Simulation summary

[ωB97M-V//ωB97X-D3(BJ)] the gas-phase protolysis MoHCp(CO)3 + HCl → MoHCl(CO)3 + CpH (remark: this method missed its lab check on activation energies): enthalpy of the singlet transition state relative to the separated reactants at 298 K = 152.6 kJ mol⁻¹
[LC-ωPBE-D3(BJ)/SMD//B3LYP-D4] Si–N bond scission in SiF3-N(CH3)SiH3, a molecular model of SiCN, via acidic hydrolysis with H3O⁺ in water, 3 additional explicit H₂O, etchant at 1 mol L⁻¹, associative reaction path (remark: this method missed its lab check): ΔG(separated reactants → reactant complex) at 25 °C = 34.4 kJ mol⁻¹, Gibbs free energy of the first intermediate (adduct) relative to the separated reactants at 25 °C = 56.7 kJ mol⁻¹, G_rel of the 2nd TS (H transfer, 25 °C, reference: reactants at infinite separation) = 59.6 kJ mol⁻¹, ΔG(separated reactants → adduct Int2) at 25 °C = 17.7 kJ mol⁻¹, ΔG(separated reactants → adduct IM3) at 25 °C = -3.5 kJ mol⁻¹, Gibbs free energy of the product complex relative to the separated reactants at 25 °C = -42.4 kJ mol⁻¹
[LAK on r2SCAN geometries] amorphous In-Ga-O with In:Ga = 2:1, O atom (bonded to 3 In at 2.02 to 2.15 Å), melt-quench model no. 5, without defects (remark: such values missed their lab check; a learned potential made the glass): ¹⁷O C_Q = 4.56 MHz
[RPBE//rev-vdW-DF2] SiHCl3 on the Ni-terminated (100) surface of δ-Ni2Si (axes b < a < c) bearing 2.9 CH2CHCH2 species per nm², periodic surface cell of 1.05 square nanometres (remark: the same calculation in rev-vdW-DF2 missed its lab check on clean surfaces; the layer rearranges into a higher form than its reference, and a lower one may exist; a pose with a barely broken bond is lower; an adsorbed state may be short-lived): chemisorption or physisorption energy (negative if bound) = 0.83 eV
[PBEsol on r2SCAN geometries] an extra V atom in amorphous Ta39Al14N47, relaxed from the largest voids, mean over sites (remark: the same calculation in r2SCAN missed its lab check; a learned potential made the glass; single hops understate the barrier to diffusion): minimum single-hop barrier = 1.29 eV, E_sol(TS) of the lowest-barrier hop, ref. bulk V = 1.96 eV
[rev-vdW-DF2] *Al(C2H5)3 + *RuCl2(CO)3 → *Al(C2H5)3Cl + *RuCl(CO)3 on the mixed Al/Ru-terminated RuAl(110) surface (remark: the barrier may be too low, as DFT didn't follow the whole path): d_TS(Ru-Cl), breaking bond = 3.09 Å, r(Al···Cl) of the newly forming bond in the transition structure = 3.16 Å, absolute value of the transition-state imaginary frequency, frozen slab = 20 cm^-1, Bader charge on the adsorbate in the transition state (net) = -2.00 e, ZPE correction to the forward barrier = 0.02 eV
[r2SCAN+rVV10] β-Si3N4(0001) (NH2: 6.0 nm⁻², NH: 6.0 nm⁻²), band of the symmetric N-H stretch of NH2 bonded to Si (one mode per cell) at the reacting site after the step Ru(dmbd)(CO)3 → Ru(dmbd)(CO)2* + CO (dmbd = 2,3-dimethylbutadiene), slab model with a cell area of 1.5 nm² (remark: the product may have lower forms): mean internuclear distance r of the bonds taking part in the stretch = 1.014 Å, Cartesian interatomic force constant along the bond = 41.1 eV/Å²
[r2SCAN meta-GGA] O at the coincidence interface of Ir(111) with cubic (3C) SiC(111) terminated by Si, solute substitution for Ir at a distance of 0.3 Å from the interface plane, one solute per 0.77 nm², 4:3 surface-cell coincidence, 30° rotation, strain on SiC 1.9% and 1.9% (remark: not checked against measurements; an idealized interface, with no sites tried inside the SiC; the solute relaxes over 1 Å off that site): E_seg relative to a substitutional site in bulk Ir (negative if bound) = -2.41 eV
[HSE06 hybrid DFT] O_i in a-In-Ga-Zn-O (In:Ga:Zn = 10:1:1), where, in charge state 0, a peroxide bond joins an O lying 2.12 Å from In and 2.15 Å from Ga to an O lying 2.17 and 2.18 Å from two In atoms (remark: a learned potential made the glass; not checked against measurements, and a related check on crystals missed; a single hole may be bound too weakly; one site in one model; includes a lasting rearrangement of the glass; a lower form of another sort isn't counted): trap depth E_c − E_t (-/2-) = 1.05 eV, trap level E_t − E_v (-/2-) = 0.96 eV
[HSE06 hybrid DFT] interstitial H near the interface of SiO2 on relaxed Si0.75Ge0.25(001), 8.6 Å deep in Si0.75Ge0.25 from interface 1, bonded to 2 Si in the +1 charge state and to 1 Si in the -1 state (remark: one site in one model; a metastable level; its depth differs with its charge; this method missed its lab check): E(0/-1) − E_V, with E_V of Si0.75Ge0.25 = 0.28 eV, CTL (0/-1) depth below the Si0.75Ge0.25 CBM = 0.73 eV, ε(0/-1) − E_VBM, a-SiO2 = 4.45 eV, E_c − E(0/-1), amorphous SiO2 = 3.03 eV
[PBEsol ΔSCF on r2SCAN geometries] HfSiO4 (I41/amd), F on O's site next to a vacancy of Hf, charge -1, atom: Hf with 7 O at 1.97 to 2.28 Å and 1 F at 2.43 Å, 2.4 Å from the defect (remark: such values missed their lab check, which had only other elements; the frozen core may make Hf's shifts 10 to 20% too large): ΔE_B(Hf 4f) relative to the perfect crystal = -0.32 eV
[LAK on r2SCAN geometries] InSb (F-43m) at a substitutional Ca doping level of 4.5×10²⁰ cm⁻³ (In-site dopant fraction x = 3.12%), neutral dopants in a periodic supercell, lattice constants fixed at the undoped r2SCAN+rVV10 values, without SOC (remark: not checked against measurements): free-hole density normalized to the dopant density (p/N_dop) = 1
[HSE06 on r2SCAN geometries] amorphous oxide with a metal composition of In:Ga:Zn = 1:3:6, O atom (bonded to 4 Zn; 3.99 Å from the defect) at interstitial H (charge +1; as a hydroxyl; nearest metals Zn at 2.4 Å, Zn at 2.4 Å, Zn at 2.6 Å, Ga at 2.8 Å and Zn at 2.8 Å) (remark: such values missed their lab check; a learned potential made the glass; includes a lasting rearrangement of the glass): ¹⁷O C_Q = -2.47 MHz
[HISS] bixbyite In2O3 (No. 206), Mo_In-V_In associate, on In bonded to 6 O at 2.18 Å on average and In bonded to 6 O at 2.19 Å on average, magnetization 1 μB per cell at charge +1 and 0 μB per cell at charge 0 (remark: one charge is never the lowest (negative U); such values missed their lab check): structural relaxation energy of the q = +1 state from the atomic positions of the q = 0 state = 1.25 eV, Huang–Rhys factor for lattice relaxation after the charge-state change 0 → +1, evaluated in charge state +1 = 39, effective phonon energy at charge +1, +1/0 configuration coordinate = 29 meV, structural relaxation energy of the q = 0 state from the atomic positions of the q = +1 state = 1.33 eV, Huang–Rhys factor for lattice relaxation after the charge-state change +1 → 0, evaluated in charge state 0 = 37, effective phonon energy at charge 0, +1/0 configuration coordinate = 33 meV
[HSE06 hybrid DFT] monoclinic ZrO2 (No. 14), C_O-Ge_Zr associate, charge +1, spin 1/2, on the O site with 4 Zr at a mean 2.21 Å, about C1 symmetry, nucleus: Zr with 7 O at 2.02 to 2.33 Å, 3.24 Å from the atom with the most spin (remark: this charge is never the stable one; the isotropic part lacks core polarization): ⁹¹Zr anisotropic hyperfine coupling constant b (A∥ = a + 2b) = -1.42 MHz
[r2SCAN meta-GGA] amorphous In-Ga oxide (In:Ga = 1:5), In atom (with a share of the trapped electrons; neighbours O at 2.16, 2.16, 2.22 and 2.35 Å; nearest metal Ga at 2.66 Å; 5.17 Å from the defect) at interstitial H (charge -1; as a hydroxyl; nearest metals Ga at 2.5 Å, In at 2.7 Å, Ga at 2.7 Å, Ga at 2.9 Å and Ga at 2.9 Å) (remark: not checked against measurements; a learned potential made the glass; metals trap two of the electrons, and in HSE06 such forms are almost never as stable as charge +1; without the cell's charged background, about 0.2 eV higher per unit of positive charge; with the core hole its sign may differ): In 1s XPS binding energy shift (initial-state approximation) referenced to the mean of all In sites in the defect-free film = 0.24 eV, change in the atom's initial-state In 1s binding energy on introducing the defect = -0.17 eV
[r2SCAN + one-dimensional multiphonon theory with HSE06 coupling] 2H-MoS2 (No. 194), H_i, spin state with total moment 0 μB for defect charge +1 and 1 μB for defect charge 0 (remark: one vibration describes it poorly; from an extrapolated curve; other routes probably dominate; near or past the s-wave limit, so it only shows fast capture; such values missed their lab check badly, and real capture can be far faster): σ_n (direct multiphonon, 300 K, q = +1) = 3.4e-13 cm²
[DFT (PBEsol)] In diffusion along the Σ11 symmetric tilt grain boundary of fcc Rh with boundary plane (113) and tilt axis [1-10] (remark: the same calculation in r2SCAN missed its lab check): energy of substitutional In above the most favourable In configuration there = 0.00 eV, energy of the In_Rh–v_Rh pair above the most favourable In configuration there = 1.13 eV
[PBEsol ΔSCF on HSE06 geometries] amorphous Al2O3 with an amorphous ZrO2 overlayer, Zr atom (bonded to 6 O at 2.04 to 2.31 Å; 3.6 Å from the defect's centre; 3.6 Å into the amorphous ZrO2 from the interface) at an O vacancy (charge +2; 4.2 Å into the amorphous ZrO2 from the interface) in a stack (remark: atoms' shifts narrowly missed their lab check; one small model of the interface; includes a wider rearrangement of the stack; atoms move off their sites): ΔE_B(Zr 3d) relative to the same atom in the defect-free system = 0.32 eV, initial-state part of the defect-induced Zr 3d BE shift (same atom, with vs. without the defect) = 0.34 eV, Zr 3d chemical shift due to final-state effects, relative to the same atom in the defect-free system = -0.02 eV
[transition-state theory on r2SCAN+rVV10] Sc2O3 glass, one N2 molecule, at one cell's bottleneck, in a ring of 5 Sc and 5 O atoms, centred 1.62 Å from the nearest atom of the undisturbed glass, closest contact N to O 2.15 Å (remark: not checked against measurements; a learned potential made the glass; bonds of the glass change; for the intact gas, which may also react with the glass; the gas is partly an ion, which semilocal DFT favours; a lower path may be missing; uncertain by an order of magnitude or more; a real film may be far more permeable): log₁₀ gas permeability in mol·m/(m²·s·Pa), that cell, dilute limit, 25 °C = -86.5, log₁₀ gas permeability in mol·m/(m²·s·Pa), that cell, dilute limit, 200 °C = -60.4, log₁₀ gas permeability in mol·m/(m²·s·Pa), that cell, dilute limit, 400 °C = -47.1
[ωB97M-V/SMD//B3LYP-D4] rupture of the Al–N bond of Al(OH)2(H2O)-NHAl(OH)2(H2O) (a molecular model of AlN) on attack by acetic acid in water, 3 additional explicit waters, etchant concentration 1 mol/L, via initial coordination of the entering group to the metal (remark: this method missed its lab check; rough, as its top isn't a saddle; the metal has fewer neighbors than in many solids, so may react far more easily than its film; the metal may hold too few waters; ωB97M-V's barriers on metals are below measured ones; forms with a further bridge, which can be much lower, were left out): gas-phase electronic contribution to the activation free energy at 25 °C = 70.4 kJ mol⁻¹, solvation contribution to the Gibbs free energy of activation (implicit solvent, 25 °C) = -11.8 kJ mol⁻¹, zero-point energy contribution to the Gibbs free energy of activation at 25 °C = -7.5 kJ mol⁻¹, finite-temperature enthalpy correction to the Gibbs free energy barrier (without ZPVE) at 25 °C = 1.5 kJ mol⁻¹, −TΔ‡S (25 °C) = -4.1 kJ mol⁻¹
[r2SCAN meta-GGA] 2H-WSe2 (No. 194), P_Se-V_W associate, 2H polytype, at the measured lattice, charge -2, C1 but nearly Cs symmetry, atom: the defect's P, with 1 Se and 2 W as neighbours (remark: the ground state's spin is unsure; may depend on the cell's size and k-points): on-site IFC along the stiffest principal axis (rest of the lattice fixed) = 15.6 eV/Å², intermediate principal value of the onsite force-constant tensor Φ_ii (all other atoms clamped) = 10.4 eV/Å², on-site force constant along the softest direction (all other atoms fixed) = 3.52 eV/Å²
[r2SCAN meta-GGA] amorphous In-Zn-O with In:Zn = 1:2, Zn atom (bonded to 4 O; 3.96 Å from the defect) at an O vacancy holding one H (charge -1; as H on metal; the missing O was bonded to 2 In and 2 Zn; nearest metals Zn at 1.9 Å, In at 1.9 Å, Zn at 2.4 Å, In at 2.6 Å and Zn at 3.0 Å) (remark: such values missed their lab check; a learned potential made the glass; it may ionize in a larger cell; metals trap two of the electrons, and in HSE06 such forms are almost never as stable as charge +1): ⁶⁷Zn NMR quadrupolar coupling parameter C_Q = 24.6 MHz, quadrupolar asymmetry parameter η_Q = 0.52
[r2SCAN meta-GGA] HfB2 (No. 191), Cl bound to the B vacancy, Cl adjacent to 1 B: smallest ħω of the three localized Cl modes in a rigid host lattice = 39 meV, Cl LVM energy (middle of 3 modes, fixed host) = 40 meV, highest vibrational mode energy ħω of Cl (host atoms fixed) = 48 meV